ReWScBa4O12 (R3m) by r2SCAN => average volume of barium atoms by Bader partitioning 21.7 Å^3, average volume of scandium atoms by Bader partitioning 8.3 Å^3, average volume of tungsten atoms by Bader partitioning 8.6 Å^3, average volume of rhenium atoms by Bader partitioning 8.6 Å^3, average volume of oxygen atoms by Bader partitioning 13.0 Å^3
Ni2MgSc (P4/mmm) by r2SCAN => average volume of scandium atoms by Bader partitioning 10.5 Å^3, average volume of magnesium atoms by Bader partitioning 5.6 Å^3, average volume of nickel atoms by Bader partitioning 21.4 Å^3
Ga2ZnAgLa (I-4m2) by r2SCAN => average volume of lanthanum atoms by Bader partitioning 23.1 Å^3, average volume of silver atoms by Bader partitioning 21.6 Å^3, average volume of zinc atoms by Bader partitioning 17.4 Å^3, average volume of gallium atoms by Bader partitioning 19.7 Å^3
CsCaMnCl6 (C2) by r²SCAN+U+rVV10 => average volume of cesium atoms by Bader partitioning 39.0 Å^3, average volume of calcium atoms by Bader partitioning 13.2 Å^3, average volume of manganese atoms by Bader partitioning 9.6 Å^3, average volume of chlorine atoms by Bader partitioning 33.1 Å^3
La3Pd4Si2 (C2/m) by r2SCAN => average volume of lanthanum atoms by Bader partitioning 22.0 Å^3, average volume of palladium atoms by Bader partitioning 24.1 Å^3, average volume of silicon atoms by Bader partitioning 20.2 Å^3
C6H6BrCdNO3 (P-1) by r²SCAN+rVV10 => average volume of nitrogen atoms by Bader partitioning 13.6 Å^3, average volume of hydrogen atoms by Bader partitioning 4.8 Å^3, average volume of cadmium atoms by Bader partitioning 16.3 Å^3, average volume of carbon atoms by Bader partitioning 9.4 Å^3, average volume of oxygen atoms by Bader partitioning 18.1 Å^3, average volume of bromine atoms by Bader partitioning 38.6 Å^3
Al3Cu2NiHf2Y (Amm2) by r2SCAN => average volume of yttrium atoms by Bader partitioning 14.7 Å^3, average volume of hafnium atoms by Bader partitioning 15.6 Å^3, average volume of nickel atoms by Bader partitioning 24.4 Å^3, average volume of copper atoms by Bader partitioning 22.3 Å^3, average volume of aluminum atoms by Bader partitioning 11.9 Å^3
Y2As (Cmcm) by r²SCAN+rVV10 => average volume of yttrium atoms by Bader partitioning 21.2 Å^3, average volume of arsenic atoms by Bader partitioning 34.0 Å^3
AuBaLiSe2 (Cmme) by r²SCAN+rVV10 => average volume of lithium atoms by Bader partitioning 3.9 Å^3, average volume of barium atoms by Bader partitioning 27.1 Å^3, average volume of gold atoms by Bader partitioning 26.4 Å^3, average volume of selenium atoms by Bader partitioning 33.3 Å^3
Rh3Tb2Ge5 (Ibam) by r2SCAN => average volume of terbium atoms by Bader partitioning 16.9 Å^3, average volume of rhodium atoms by Bader partitioning 19.3 Å^3, average volume of germanium atoms by Bader partitioning 17.1 Å^3
Y3Te4 (I4/mmm) by r²SCAN+rVV10 => average volume of yttrium atoms by Bader partitioning 16.6 Å^3, average volume of tellurium atoms by Bader partitioning 44.2 Å^3
Al9Fe2Si4O24 (C2/m) by r²SCAN+U => average volume of iron atoms by Bader partitioning 9.7 Å^3, average volume of aluminum atoms by Bader partitioning 3.2 Å^3, average volume of silicon atoms by Bader partitioning 2.8 Å^3, average volume of oxygen atoms by Bader partitioning 12.8 Å^3